DFT results

[DFT (PBEsol)] PtTiSr in P4/nmm, #129, on the lattice of SrHfPt: phonon-limited resistivity at 300 K = 32.1 μΩ cm
[DFT (PBEsol)] Ti2TaIn in P4/mmm: phonon-limited resistivity at 300 K = 33.2 μΩ cm
[DFT (PBEsol)] Ti2AlO in P63/mmc: phonon-limited resistivity at 300 K = 80.1 μΩ cm
[DFT (PBEsol)] Lu2N in P-3m1, #164: phonon-limited resistivity at 300 K = 40.1 μΩ cm
[r2SCAN meta-GGA] Mg3CuAl3Ge2 in P-62m: phonon-limited resistivity at 300 K = 21.8 μΩ cm
[DFT (PBEsol)] CaMg3 in P63/mmc, #194, on the lattice of Mg3Y: phonon-limited resistivity at 300 K = 11.7 μΩ cm
[r2SCAN meta-GGA] B2 MoW: phonon-limited resistivity at 300 K = 6.3 μΩ cm
[DFT (PBEsol)] AlW4MgC2 in P-6m2, #187: phonon-limited resistivity at 300 K = 29.7 μΩ cm
[DFT (PBEsol)] CaRu2C2 in Fddd: phonon-limited resistivity at 300 K = 30.8 μΩ cm
[DFT (PBEsol)] AlSc3C in P63/mmc, #194, on the lattice of Sc3AlO (remark: doubtful): phonon-limited resistivity at 300 K = 49.1 μΩ cm
[DFT (PBEsol)] Al3CuNiPt in P4mm, #99: phonon-limited resistivity at 300 K = 12.8 μΩ cm
[r2SCAN meta-GGA] Ba2Au2SnAs in P-6m2: phonon-limited resistivity at 300 K = 111.0 μΩ cm
[r2SCAN meta-GGA] Rh2MoW in P4/mmm, #123: phonon-limited resistivity at 300 K = 7.5 μΩ cm
[DFT (PBEsol)] ZrAl in Pnma: phonon-limited resistivity at 300 K = 62.0 μΩ cm; vs experiment: ZrAl (Cmcm): resistivity 105 μΩ cm (293 K)
[DFT (PBEsol)] Zn2AuBa in R3m, #160: phonon-limited resistivity at 300 K = 33.2 μΩ cm
[r2SCAN meta-GGA] VHfB2 in Amm2, #38: phonon-limited resistivity at 300 K = 16.4 μΩ cm